Computed values

Compound, Symmetry, Case, experiment, Functional, Remark, Calculated band gap E_g [eV]
ditungsten nitride, "P6₃/mmc, no. 194", "+1.6% biaxial strain parallel to (0001), zero out-of-plane strain", -, HSE06, -, 0.0
Ba₃Mg₂Cu₂P₄, "P-3m1, no. 164", -, -, HSE06, -, 0.8
Ti₂Se₃, "R-3c, no. 167", -0.5% biaxial strain parallel to (0001), -, PBEsol, -, 0.0
chalcopyrite magnesium silicon nitride, -, +3% biaxial strain parallel to (001), unstrained MgSiN2 (Pna21): band gap = 5.6 eV (X-ray emission and absorption), DD-RSH-CAM, -, 5.8
Ag2Au2SnPbO4, C2, -1% biaxial strain in the (001) plane, -, TASK, -, 1.6
YAl2, P63/mmc, -, "YAl2 (Fd-3m): band gap = 0 eV (a metal, no gap)", vdW-DF-cx, -, 0.0
wurtzite indium antimonide, -, "-4.5% biaxial strain parallel to (0001), zero out-of-plane strain", "unstrained InSb (zincblende, F-43m): band gap = 0.18 eV (298 K)", r2SCAN, -, 0.3
Ti₂MnVPt₄, "Cmmm, no. 65", -, -, HSE06, -, 0.0
BVO₄, "I4₁/amd, no. 141", same cell size and shape as BTaO₄, -, HLE17, -, 0.7
CuInSiS₄, "I-4, no. 82", -0.5% biaxial strain parallel to (001), -, revM06, -, 4.5
In2GaAlN4, P3m1, -, -, r2SCAN, -, 0.8
CaLiYIn, "F-43m, no. 216", same cell size and shape as CaLiScIn, -, HSE06, -, 0.0
AlB₇N₈, "P3m1, no. 156", "+1% biaxial strain parallel to (0001), zero out-of-plane strain", -, HSE06, -, 4.9
Ga₂BN₂As, "Imm2, no. 44", -, -, DD-r2SCANH, -, 1.7
Ba₂SrO₃, "Cmcm, no. 63", -, -, GW (G0W0 from r2SCAN), -, 3.9
Zr₂VMo, "Fm-3m, no. 225", -, -, TPSS, not the ground state, 0.0